Calculated properties

monoclinic Ni4B3 was studied in PBEsol, where its calculated E_gap equals 0.00 eV.
Within PBEsol, Mn2NiAuSb2 (R3m) (at 8 GPa) is found to have a DOS near EF (about ±0.2 eV) of 0.351 states/eV per atom, a spin polarization near EF of 0.56 % and a largest atomic spin magnetic moment of 3.743 μ_B.
Within PW91, orthorhombic Ti2CuYO6 (Pmn21, orthorhombic) is found to have a ΔHf of -2.85 eV per atom.
body-centered cubic Nb was studied in RPBE, where its DOS near EF (about ±0.2 eV) equals 1.574 states/eV per atom and its average band velocity magnitude at EF equals 5.417 10⁵ m/s.
Within PET-OMAD-S (machine-learned potential), cubic Ir2TiZn (Fm-3m, cubic) (-2.4% (111) biaxial strain) is found to have a strain energy of 25.03 meV atom⁻¹ and a mean biaxial stress (tension positive) of -12.53 GPa.
Within PET-MAD-S 1.6 (machine-learned potential), tetragonal Pt3Co2Si10 (I4/mmm, tetragonal) (at a pressure of 6 GPa) is found to have an average volume per atom of 14.0 Å3/atom.
Within r2SCAN, cubic Cd2RuLi (Fm-3m, cubic) is found to have an average band velocity magnitude at EF of 4.616 10⁵ m/s.
Within LAK, TiCrCSi (R3m) (on the lattice of TiMoCSi) is found to have a DOS near EF (about ±0.2 eV) of 0.814 states/eV per atom and an average band velocity magnitude at EF of 2.591 10⁵ m/s.
Within PET-MAD-S 1.6 (machine-learned potential), trigonal WTa4N4Cl4 (P3m1, trigonal) (remark: doubtful: it includes the strain energy of another functional's geometry) is found to have a ΔHf of -0.58 eV per atom.
tetragonal Ti2SrBaO6 (P4/mmm, tetragonal) (+1.5% (001) biaxial strain) was studied in PBE (remark: doubtful), where its mh* (harmonic average over directions) equals 1.192 mₑ.
tetragonal Sn4PbSe5 (I4/mmm, tetragonal) (+2.25% strain applied along the [100] axis) was studied in PET-OMAD-S (machine-learned potential), where its average volume per atom equals 26.9 Å3/atom.
orthorhombic In2B3N5 (Fmm2, orthorhombic) (at a pressure of 1 GPa) was studied in rev-vdW-DF2, where its effective mass of electrons equals 0.51 mₑ.